Formula & System & Method & Remark & Result \\
\hline
SiH$_2$Cl$_2$* dissociation to SiH$_2$Cl* + Cl* on the Ni/Si termination of NiSi(111), Cl-precovered at 6.9 nm⁻² & slab area 1.16 × 10⁻¹⁴ cm² per cell & harmonic transition-state theory on optB88-vdW//rev-vdW-DF2 & the same calculation in rev-vdW-DF2 missed its lab check on clean surfaces' barriers & log₁₀ of the forward rate constant k$_f$ (s⁻¹) at 200 °C -4.3; log₁₀ of the forward rate constant k$_f$ (s⁻¹) at 300 °C -1.7; log₁₀ of the forward rate constant k$_f$ (s⁻¹) at 400 °C 0.2; log10 γ (reaction probability per gas-phase collision with the surface, no blocking by the layer, 300 °C) -13.5 \\
Zn at the Σ5 (310)[001] symmetric tilt grain boundary in bcc W & substituting for W, 3.15 solute atoms per nm² & PBEsol+SOC + Landauer transport & the same calculation in r2SCAN missed its lab check on pure metals' clean boundaries; may not be converged & RA_doped − RA_clean 0.52 fΩ m²; areal resistance 1.76 fΩ m²; mean electron reflection probability 58.7 %; Landauer conductance per unit cross-sectional area 0.3335 ×10¹⁵ S/m² \\
non-crystalline In–Ga–Zn oxide with [In]:[Ga]:[Zn] = 2:1:3 & In atom (bonded to 6 O; 2.82 Å from the defect) at two interstitial H from a split H2 (charge 0; as one H on metal and a hydroxyl; the metals nearest to either H are Zn at 1.7 Å, Zn at 1.8 Å, Zn at 2.2 Å, In at 2.6 Å and In at 2.8 Å) & LAK on r2SCAN geometries & such values missed their lab check, which had only other elements; a learned potential made the glass & ¹¹⁵In quadrupole coupling C_Q (eQV_zz/h) -372 MHz \\
Cl loss from adsorbed SiHCl$_3$ to give SiHCl$_2$* and Cl* on the Co/Si termination of CoSi(100) after preadsorption of 3.4 CO/nm² & slab area 1.17 × 10⁻¹⁴ cm² per cell & r2SCAN+rVV10//rev-vdW-DF2 & the same calculation in rev-vdW-DF2 missed its lab check on clean surfaces' barriers; only an estimate, as no saddle converged; the slab's lower magnetic state isn't used & reverse activation energy relative to the separately adsorbed products 0.88 eV; transition-state energy relative to the gas-phase reactant -1.33 eV \\
an extra Rh atom in amorphous La2Si2O7 & charge -1, Fermi level at mid-gap, mean over cells' lowest sites & PBEsol on r2SCAN geometries & not checked against measurements; a learned potential made the glass & formation energy in the Rh-rich limit (bulk Rh reference) 3.10 eV; dissolution energy with respect to a free Rh atom -3.58 eV \\
reaction Hf(CH3O)(MeCp)2(CH3)(NH3)* → Hf(CH3O)(MeCp)2(CH3)(NH2)* + H* on Hf/N-terminated HfN(100) & - & harmonic transition-state theory on RPBE//rev-vdW-DF2 & the barrier may be too low, as DFT didn't follow the whole path; the barrier may be far too high, as the path may not begin at the reactant's lowest pose & log₁₀ of the forward rate constant k$_f$ (s⁻¹) at 200 °C 1.5; log₁₀ of the forward rate constant k$_f$ (s⁻¹) at 300 °C 3.6; log₁₀ of the forward rate constant k$_f$ (s⁻¹) at 400 °C 5.1; log10 k$_b$ (s⁻¹ per site, unit coverages) at 300 °C -7.3 \\
slab model of the tetragonal ZrO$_2$ (101) surface (P42/nmc, free-standing, 6 cation layers) & indexed on a 3.6 × 3.6 × 5.2 Å cell, with 2 H2O taken up on each face, doped with 1 Ti for Zr per 45 Å² cell, dopants in the second cation layer & r2SCAN+rVV10 & not checked against measurements; sensitive to the arrangement of H & doping-induced change in the vacuum level difference (dopant-side surface minus opposite surface) 0.17 eV \\
reaction of MoO(OH)$_2$Cl$_2$ with H$_2$O to form MoO(OH)$_3$Cl and HCl in the gas phase & - & transition-state theory with Eckart tunneling on PBE0-D3(BJ)//ωB97X-D3(BJ) & the same calculation in ωB97M-V missed its lab check on rates & log₁₀ of the rate coefficient in cm³ molecule⁻¹ s⁻¹ at 100 °C in the high-pressure limit -14.8; log₁₀ of the rate coefficient in cm³ molecule⁻¹ s⁻¹ at 200 °C in the high-pressure limit -14.6; log₁₀ of the rate coefficient in cm³ molecule⁻¹ s⁻¹ at 300 °C in the high-pressure limit -14.4; log₁₀ of the rate coefficient in cm³ molecule⁻¹ s⁻¹ at 400 °C in the high-pressure limit -14.2 \\